Calculated properties

Compound; Symmetry; Case; Functional; Remark; Result
post-reaction complex of the gas-phase protolysis ScH2Br + H2 → ScH3 + HBr; -; total electron spin 0; ωB97M-V//ωB97X-D3(BJ); not checked against measurements; enthalpy at 298 K with respect to the infinitely separated reactants 175.7 kJ/mol
gas-phase reaction CH2CCHNH2 → CHCCHNH2 + H; -; -; CCSD(T)//PBE0-D3(BJ); not checked against measurements; ΔHr(T = 298 K) 356.5 kJ/mol
a single Sb adatom at a B step (with a triangular microfacet) of Rh(111); -; -; r²SCAN+rVV10; "this method missed its lab check on barriers; the slab's magnetism may be an artefact"; "terrace hopping barrier, upper terrace 0.251 eV; Ed for hopping along the lower side of the step edge 0.618 eV; step-down diffusion barrier via the hopping mechanism, relative to the upper-edge site 0.685 eV; ES barrier for descent by hopping, E_saddle(step) − E_saddle(terrace) 0.581 eV; activation energy for step descent via the exchange mechanism, starting at the upper edge 0.443 eV; ESB for descent by exchange (descent transition state relative to terrace transition state) 0.339 eV"
H interstitial near the amorphous HfO2/monolayer WSe2 interface; -; depth 0.3 Å in 1L-WSe2 (from interface 2), 1 O neighbours at q = +1, 1 Se neighbours at q = -1; HSE06+D3(BJ); "one site in one model; this method missed its lab check"; A_iso(183W) of the atom with the highest spin population, q = 0 23.9 MHz
HfO2; Pca21, no. 29; defect pair of C incorporated on the O sublattice and C incorporated on the O sublattice, charge -1, spin 1/2, on the O site with 4 Hf at a mean 2.18 Å and the O site with 4 Hf at a mean 2.18 Å, about C1 symmetry, nucleus: C with 1 C at 1.48 Å and 4 Hf at 2.18 to 2.52 Å, part of the defect and with the most spin; DFT-HSE06; the electron may be partly the host's own; "isotropic ¹³C hyperfine coupling constant 26.8 MHz; ¹³C anisotropic hyperfine parameter b (A∥ = a + 2b) 37.2 MHz; site spin magnetisation (Voronoi-cell integration) 0.406 electrons; net s-electron spin within the atom's projector augmented-wave sphere 0.011 electrons; integrated p spin density inside the atomic PAW sphere 0.198 electrons"
H-terminated Si(100)-(2×1) with one H per dimer atom; -; reaction Si-H* + InEt3 → Si-InEt2* + C2H6 (ligand exchange on a hydrogen-ended surface), cell area 1.18 nm²; transition-state theory on HSE06-D3(BJ)//r²SCAN+rVV10 with a ωB97M-V cluster correction; not checked against measurements; "base-10 logarithm of the forward reaction rate constant (s⁻¹) from the adsorbed complex at 100 °C -3.6; base-10 logarithm of the forward reaction rate constant (s⁻¹) from the adsorbed complex at 200 °C -0.2; base-10 logarithm of the forward reaction rate constant (s⁻¹) from the adsorbed complex at 300 °C 2.0; base-10 logarithm of the forward reaction rate constant (s⁻¹) from the adsorbed complex at 400 °C 3.5"
zinc-blende GaP; F-43m; Mg on Ga's site next to a vacancy of P, charge -3, spin 1/2, about Cs symmetry, nucleus: P with 4 Ga at 2.33 to 2.43 Å, 2.43 Å from the atom with the most spin, mean of 2 alike; PBEsol on HSE06 geometries; -; site spin magnetisation (Voronoi-cell integration) 0.029 electrons
Ti2AlN; P63/mmc; F trapped at a vacancy of Al, F next to 3 Ti; DFT-r2SCAN; -; "F Bader charge -0.83 e; Bader atomic volume of fluorine 11.1 Å^3"
4H-SiC; -; Li incorporated on the C sublattice, 4H phase, Li displaced from the quasi-cubic C site into an interstitial-vacancy-like geometry, +1 charge state, 1×10²⁰ defects per cm³, without phonon-electron scattering, isotropic average; HSE06 (partly with r²SCAN force constants) + T-matrix and Boltzmann transport; "the same calculation in r2SCAN missed its lab check on dopants that give free carriers; the defect's scattering is probably a little low; from a small supercell, whose images affect the defect strongly"; "kL (T = 300 K, boundary scattering length 20 nm) 22.1 W/(m K); kL (T = 300 K, boundary scattering length 100 nm) 41.4 W/(m K); kL (T = 300 K, boundary scattering length 1000 nm) 67.8 W/(m K)"
SiH2I2(a) → SiH2I(a) + I(a) on CoSi2(110)-Co/Si; -; -; RPBE//rev-vdW-DF2; it probably has a faster way to split; "activation barrier relative to the adsorbed reactant 0.34 eV; transition-state energy referenced to the vapor-phase reactant 0.37 eV"
a single W adatom on Ru(0001) with a quarter monolayer of N; -; -; DFT-PBEsol; the added element's arrangement is assumed; "dTS(ad–Ru), shortest, lowest-barrier hop 2.32 Å; vertical distance above the clean surface's outermost atom at the saddle of the minimum-barrier hop 0.70 Å; Bader charge at the transition state for the most favourable hop 0.68 e; magnitude of the Hirshfeld atomic spin population N↑ − N↓ of the adatom at the easiest hop's saddle point 0.00 μ_B"
amorphous In-Ga-O with In:Ga = 1:2; -; "O atom (neighbours Ga at 1.88 Å (which has 5 O), Ga at 2.08 Å (5 O), In at 2.17 Å (5 O), In at 2.34 Å (5 O); 1.56 Å from the defect) at an O vacancy (charge +2; the missing O was bonded to 2 In and 1 Ga; nearest metals Ga at 2.0 Å, In at 2.1 Å, In at 2.5 Å, In at 3.0 Å and In at 3.2 Å)"; r²SCAN with a full core hole; "such values missed their lab check; a learned potential made the glass"; "defect-induced shift of the same atom's O K-edge onset 0.28 eV; centre-of-gravity shift of the O K-edge absorption spectrum with respect to the same atom in the defect-free cell -0.02 eV"